At the rev-vdW-DF2 with HSE06 band edges level, Gd on Ge's site in GeSi3 [P-4m2] (an ordered alloy, with the pure elements as reservoirs) (remark: not converged with the cell's size; the guest's 4f shell is frozen; not checked against measurements) shows a formation energy for EF in the middle of the band gap of 2.16 eV and an equilibrium charge state for a mid-gap Fermi level of -1 e.
According to rev-vdW-DF2, F adatom on Mo(321) precovered with 5.4 F atoms per nm² (1.11 nm² surface supercell) (remark: this method missed its lab check on clean surfaces) has an adsorbate binding energy (negative = attractive) of -5.12 eV and a change in adsorption energy relative to the clean surface (positive = weaker binding) of 0.69 eV.